Simulation summary

ωB97X-D3(BJ) predicts that gaseous SiH3(NiPr2)⁺ (doublet, cation of: (diisopropylamino)silane (DIPAS)) has a Hirshfeld charge on the Si atom of 0.44 e, a Hirshfeld charge on each lone H on the central Si of -0.03 e, a Hirshfeld charge on the diisopropylamido ligand of 0.66 e, a Hirshfeld spin population on the Si atom of 0.04, a Hirshfeld spin population on each lone H on the central Si of 0.02 and a Hirshfeld spin population on the diisopropylamido ligand of 0.92.
transition-state theory on HSE06-D3(BJ)//r²SCAN+rVV10 gives the reaction O-H* + Ru(cymene)(chd) → O-Ru(cymene)(chd·H)* (Ru(cymene)(chd) = (1,3-cyclohexadiene)(p-cymene)ruthenium) at a full inhibitor layer of (dimethylamino)trimethylsilane (bound by SiMe3(NMe2) + H* → SiC3H9* + C2H7N; 0.7 per nm²) on methylated amorphous SiO<sub>2</sub> with 2.8 Si-CH<sub>3</sub>/nm² and 1.4 OH/nm² (model of SiOCH) (at a gas pressure of 10 Pa, in a 1.45 nm² simulation cell) (remark: not checked against measurements; from a constrained structure, not a true saddle; one patch of a glass that a learned potential made; the slab may have a lower form; with estimated vibrations) a Arrhenius activation energy of the reaction from the adsorbed state (250 °C) of 1.80 eV, a log10 of the rate constant of the reaction from the adsorbed state in s⁻¹ (250 °C) of -5.5, a log10 of the reverse rate constant in s⁻¹ (250 °C) of 1.0 and a log10 of the forward rate per site in s⁻¹, ignoring the reverse reaction (250 °C) of -12.8.
ωB97M-V without VV10//ωB97X-D3(BJ) gives gaseous HfCl2Br (name: bromodichlorohafnium) (remark: not checked against measurements) a mean static electronic polarizability of 13.7 Å³.
r²SCAN+rVV10 gives a gain peak (mostly the symmetric C-H stretch of CH2 bonded to C and N) in the infrared difference spectrum (after less before, reacting groups only, field normal to the surface, 20 cm-1 line width) of the step Si-H* + Hf(NEtMe)4 → Si-Hf(NEtMe)3* + HNEtMe on Si(100)-(2×1), with one H on each dimer atom (1.2 nm² cell) (remark: the product may have lower forms) a harmonic wavenumber of 2892 cm-1.
r²SCAN predicts that an O atom (bonded to 2 Ga and 1 Zn; 3.58 Å from the defect) at interstitial H (charge -1; as H on metal; nearest metals Zn at 1.7 Å, Zn at 1.8 Å, Zn at 2.9 Å, In at 3.0 Å and Ga at 3.6 Å) in InGaZnO<sub>4</sub> in a low-density amorphous state at 5.24 g/cm³ (remark: such values missed their lab check; a learned potential made the glass; usually not the lowest form at this charge; includes a lasting rearrangement of the glass) has a quadrupole coupling C_Q of ¹⁷O of 4.27 MHz and a field-gradient asymmetry η of 0.60.
r²SCAN gives strontium on the silicon site in β-Si<sub>3</sub>N<sub>4</sub> (remark: this charge state isn't settled) a distance from the Sr atom to its nearest neighbour, N (charge -2) of 2.36 Å and a displacement of the Sr atom from the lattice site (charge -2) of 2.25 Å.
r²SCAN+rVV10 gives a free-standing (011) film of 8 cation layers cut from polar orthorhombic (Pca21) Hf0.5Zr0.5O2 (polar axis c, Hf and Zr in alternate planes, with 1 × (3 O replaced by 2 N) on each face per 37 Å² cell) (remark: not checked against measurements) a spacing between cation layers 7 and 8 (counted from the polarization's positive face) of 1.633 Å.
RPBE predicts that interstitial B at the coincidence interface of NiAl(110) with Ta-terminated WC-type TaN(0001) (one solute atom per 1.51 nm², matched at 13:20 surface cells, rotated by 16.1°, TaN strained by 1.5% and -0.6%) (remark: the same calculation in r2SCAN missed its lab check; an idealized interface, with no sites tried inside the TaN; the conductor would break within itself first) has a Rice-Wang change in the work of separation per solute atom (negative if embrittling) (solute on the NiAl fracture surface) of 1.06 eV.
PBE0-D3(BJ)//ωB97X-D3(BJ) predicts that electron-attachment-induced SiH<sub>3</sub> loss from gas-phase SnH(SiH<sub>3</sub>) giving SnH⁻ (remark: not checked against measurements) has a thermochemical threshold energy at 0 K of 0.95 eV.
r²SCAN+rVV10 gives the reaction O-H* + AlCl3 → O-AlCl2* + HCl (first ligand exchange) on hydroxylated monoclinic HfO2(-111), with 2.3 terminal OH and 2.3 bridging OH per nm² (lateral cell size 1.31 nm²) (remark: other bonds change too; the saddle covers only part of the step; the saddle may be that of another motion) a change in the cell's outward dipole (at the transition state, from the surface before the step) of -0.48 e Å.
r²SCAN+rVV10//rev-vdW-DF2 predicts that the reaction H2* → 2 H* on Ru(0001) precovered with 5.9 I per nm² (1.02 nm² cell) (remark: the same calculation in rev-vdW-DF2 missed its lab check on clean surfaces' barriers) has an activation barrier from the adsorbed reactant of 0.08 eV, a reverse activation barrier from the separately adsorbed products of 0.30 eV, an energy of the transition state relative to the gas-phase reactant of -0.60 eV and an energy of the transition state less that on the clean surface, both relative to the gas of 0.07 eV.
r²SCAN gives an In atom (bonded to 5 O; 3.65 Å from the defect) at an O vacancy (charge 0; the missing O was bonded to 3 In; nearest metals In at 1.8 Å, In at 2.3 Å, In at 2.3 Å, In at 3.1 Å and In at 3.6 Å) in amorphous multicomponent oxide with In, Ga and Zn cations in a mole ratio of 10:1:1 (remark: not checked against measurements; a learned potential made the glass; it may ionize in a larger cell; with the core hole its sign may differ) an initial-state In 1s binding-energy shift (relative to its element's mean in the defect-free film) of -0.03 eV and an initial-state In 1s binding-energy shift (relative to the same atom without the defect) of 0.12 eV.
r²SCAN-D4/SMD//B3LYP-D4 predicts that water-induced Ge–Si bond scission in aqueous GeH(SiH<sub>3</sub>)(OH)-SiH<sub>3</sub> (a molecular model of SiGe) (in neat water with 3 additional explicit waters, direct route without adduct formation) (remark: this method missed its lab check) has a Gibbs energy of the reactant complex relative to the separated reactants (25 °C) of 9.7 kJ/mol, a Gibbs energy of the transition state relative to the separated reactants (Ge-O forms, Ge-Si breaks and H transfer, 25 °C) of 159.8 kJ/mol and a Gibbs energy of the product complex relative to the separated reactants (25 °C) of 0.1 kJ/mol.
ωB97M-V//ωB97X-D3(BJ) predicts that gas-phase fragmentation of the MnO<sub>2</sub>F⁻ anion to MnOF⁻ and atomic oxygen (remark: not checked against measurements; unsure, as CCSD(T) disagrees; the double hybrid and the other functionals disagree; a ground state's spin is unsure) has a dissociation energy at 0 K of 4.40 eV.
r²SCAN+rVV10//rev-vdW-DF2 gives H transfer to the surface, SiH<sub>3</sub>OC(CF<sub>3</sub>)(CHC(CF<sub>3</sub>)(O))* → SiH<sub>2</sub>OC(CF<sub>3</sub>)(CHC(CF<sub>3</sub>)(O))* + H*, on Cu(111) (remark: the same calculation in rev-vdW-DF2 missed its lab check; it probably has a faster way to split; the top lies below the separated reactants or products) an activation barrier from the adsorbed reactant of -0.03 eV and an energy of the transition state relative to the gas-phase reactant of -1.52 eV.
PBEsol on HSE06 geometries gives germanium on the aluminum site in α-Al<sub>2</sub>O<sub>3</sub> (R-3c) (charge -2, spin 1/2, about C3 symmetry, nucleus: Al with 6 O at 1.78 to 2.00 Å, 4.04 Å from the atom with the most spin, mean of 3 alike) (remark: this charge is never the stable one) a quadrupole coupling eQVzz/h of ²⁷Al of -6.22 MHz and a net spin on the atom (in its Voronoi cell) of 0.001 electrons.
ωB97X-D3(BJ) gives the gas-phase oxidative addition Mo(CH2CHCH2)Cp(CO) + H2O → MoH(CH2CHCH2)Cp(OH)(CO) a reaction entropy at 298 K and 1 bar of -166.3 J/(mol K) and a zero-point contribution to the reaction enthalpy of 8.3 kJ/mol.
rev-vdW-DF2 gives the reaction cyclo[C(CCH2)CHCH(O)CHCHCH]* + O* → cyclo[C(CCH)CHCH(O)CHCHCH]* + OH* on Mo(111) a C-H distance in the transition state (breaking bond) of 1.42 Å, a H-O distance in the transition state (forming bond) of 1.30 Å, a magnitude of the transition state's imaginary frequency (rigid slab) of 1434 cm-1, a net Bader charge on the adsorbate in the transition state of -3.21 e and a zero-point correction to the forward barrier of -0.19 eV.
transition-state theory on optB88-vdW//r²SCAN+rVV10 predicts that the reaction Mo(NtBu)2(NMe2)* + H2 → MoH(NtBu)2* + HNMe2 on AlN(0001), with NH2 on three in four of the top Al atoms and NH3 on the rest, carrying the product of N-H* + Mo(NtBu)2(NMe2)2 → N-Mo(NtBu)2(NMe2)* + HNMe2 (at a gas pressure of 10 Pa, in a 1.00 nm² simulation cell) (remark: not checked against measurements; the adsorbed and transition states count from slightly different forms of the surface; the polar slab has an unscreened field; the precursor's own reaction is doubtful; the reference surface relaxed to a lower form) has a Arrhenius activation energy of the reaction from the adsorbed state (250 °C) of 1.77 eV and a log10 of the rate constant of the reaction from the adsorbed state in s⁻¹ (250 °C) of -7.7.
scalar-relativistic r²SCAN gives an isolated pair of neutral Al and Pd atoms (lowest electronic state found) an energy of the next electron configuration found above the lowest (1.1 Å apart) of 0.25 eV, an energy of the next electron configuration found above the lowest (1.2 Å apart) of 0.49 eV, an energy of the next electron configuration found above the lowest (1.3 Å apart) of 0.71 eV and an energy of the next electron configuration found above the lowest (1.4 Å apart) of 0.91 eV.
rev-vdW-DF2 predicts that HCO on the mixed aluminum/iridium-terminated IrAl (110) surface has a shortest bond from adsorbate C to surface Ir of 1.98 Å, a shortest bond from adsorbate C to surface Al of 2.50 Å, a shortest bond from adsorbate O to surface Al of 1.92 Å, a C-H bond length within the adsorbate of 1.11 Å and a C-O bond length within the adsorbate of 1.28 Å.
ωB97M(2)//PBE0-D3(BJ) gives the gas-phase reaction Zn(OMe)2 + H2S → Zn(OMe)(SH) + MeOH (remark: not checked against measurements; the reactants first form a complex; the barrier from the reactants' complex may be much higher) an activation enthalpy at 298 K (one step, from separated reactants) of -17.3 kJ/mol.
transition-state theory on r²SCAN+rVV10 gives one CH4 molecule in a-SiOCN (11 at.% H, Si<sub>40</sub>O<sub>40</sub>N<sub>18</sub>C<sub>10</sub>H<sub>14</sub> supercell) (bottleneck of one simulation box, ring composition Si9N6O3, nearest atom of the unperturbed glass 1.74 Å from the center, minimum guest–host separation r(H···H) = 1.84 Å) (remark: not checked against measurements; the glass is a bond-switching model; may hold only below about 10^5 Pa; uncertain by an order of magnitude or more; a real film may be far more permeable) a log10 of the permeability in mol/(m s Pa) (that cell's, dilute gas, 25 °C) of -38.1.
PBEsol on rescaled r²SCAN geometries gives an interstitial oxygen atom in TaN (P-6m2) (lowest-energy site, O coordinated by 3 Ta and 6 N, O from H<sub>2</sub>O with H<sub>2</sub> as by-product) (remark: not checked against measurements) a solution energy (without zero-point energy) of 2.97 eV and a solution energy (with zero-point energy from r2SCAN) of 2.80 eV.